Calculated properties

| Compound | Space group | System | Method | Remark | Change in unrelaxed cleavage energy per Al atom with respect to the pristine crystal [eV] | Maximum traction under rigid separation (estimated at the r2SCAN peak-traction opening) [GPa] | Relative shift of the maximum traction from the pure-crystal value, estimated at the opening of maximum traction in r2SCAN [%] |
|---|---|---|---|---|---|---|---|
| titanium nitride TiN | Fm-3m | (100) cleavage with Al replacing Ti atoms at the fracture plane, areal density of Al 2.79 per nm² (1 every 4 planar primitive cells), neutral cell, cut across a 2.12 Å interlayer gap, mixed Ti/N termination on each face | RPBE on rescaled r2SCAN geometries | not checked against measurements | -0.04 | 26.8 | -0.5 |